First-principles data

Q: What does r²SCAN+rVV10 give for the reaction SiCl4 → SiCl3* + Cl* on non-crystalline HfO₂ with 6.7 surface OH groups per square nanometer (1.19 nm² cell) (remark: not checked against measurements; one patch of a glass that a learned potential made)?
A: The E(adsorbed products) − E(separated reactants) is -1.29 eV.